Calculated properties

compound, symmetry, system, method, remark, defect formation enthalpy ΔH_f [eV]
MgTiO3, C2/m, "neutral vacancy on the oxygen sublattice (3-fold site), 30-site supercell, all Δμ = 0 relative to the elemental phases", DFT-r2SCAN, -, 6.6
WMoSe3Te, P3m1, "neutral molybdenum-on-tungsten antisite (next to 3 Se and 3 Te), 36-site supercell, all Δμ = 0 relative to the elemental phases", MACE-MPA-0 (machine-learned potential), doubtful: it includes the strain energy of another functional's geometry, -0.4
cubic Laves phase NaAu2, -, "neutral sodium-on-gold antisite, Na-rich case, periodic cell with 24 atoms", PET-MAD-S 1.6 (machine-learned potential), -, -0.2
AuAgTe4, P2/c, "neutral vacancy on the tellurium sublattice (4-fold site), 24-site supercell, all Δμ = 0 relative to the elemental phases", DFT-PBEsol, -, 1.2
Al4As3Sb, Cm, "neutral hydrogen interstitial, (10-10) biaxial strain ε = +1.2% (indexed on the ordered crystal's axes), 32 atoms per cell, elemental reference states", PET-OMat-S (machine-learned potential), doubtful, 1.2
wurtzite AlAs, -, "neutral vacancy on the arsenic sublattice, As-rich case, periodic cell with 36 atoms", DFT-PBEsol, -, 3.7
Ga4Te2SeS, P3m1, "neutral gallium-on-tellurium antisite (site 1 of 2), 32-site supercell, all Δμ = 0 relative to the elemental phases", PBE+D3(BJ), -, 2.1
PbCdSeTe, R3m, "neutral lithium interstitial, 28-site supercell, all Δμ = 0 relative to the elemental phases", DFT-r2SCAN, doubtful, -0.7